Calculations on a neutral carbon monovacancy (v_C) in C1 N5 Ta5 V1 [No. 156] (48-atom cell, μi = μi(pure element)) with hybrid DFT (HSE06) (remark: doubtful: it includes the strain energy of another functional's geometry) yield a formation energy E_f of 1.83 eV.
Calculations on a neutral strontium-on-barium antisite (Sr_Ba) in Ag1 Ba3 Sr3 Zn2 [No. 157] (27-atom cell, μi = μi(pure element)) with SevenNet-l3i5 (machine-learned potential) (remark: doubtful: it relaxed to a cell whose proportions differ from the given one's by over 8%) yield a formation energy E_f of 0.11 eV.
With DFT (r2SCAN), we obtain for a neutral Pt-on-Ni antisite (site 1 of 2) in PtNi6Ge [P-6m2] (24-atom cell, from the pure elements) (remark: doubtful: it includes the strain energy of another functional's geometry) a formation energy E_f of 0.25 eV.
Calculations on a neutral copper monovacancy (V_Cu) in Cd1 Cu2 S3 Se1 Sn1 [No. 8] (32-atom cell, μi = μi(pure element)) with DFT (PBEsol) yield a formation energy E_f of 0.74 eV.
Calculations on a neutral titanium monovacancy (V_Ti) in ordered Hf0.4Zr0.2Ti0.4S2 [No. 164] (45-atom cell, μi = μi(pure element)) with DFT-LDA (remark: doubtful: it includes the strain energy of another functional's geometry) yield a formation energy E_f of 5.53 eV.
With DFT (r2SCAN), we obtain for a neutral zinc monovacancy (V_Zn) in Au1 Ba1 Ge1 Zn2 [No. 107] (25-atom cell, μi = μi(pure element)) a formation energy E_f of 0.74 eV.
Calculations on a neutral Ge-on-Ti antisite in Ti2CGe [R-3m] (28-atom cell, from the pure elements) with PET-OMAD-S (machine-learned potential) yield a formation energy E_f of 3.70 eV.
Calculations on a neutral antimony monovacancy (V_Sb) in Ge2 S3 Sb1 [No. 2] (36-atom cell, μi = μi(pure element)) with DFT-LDA (remark: doubtful: it includes the strain energy of another functional's geometry) yield a formation energy E_f of 0.55 eV.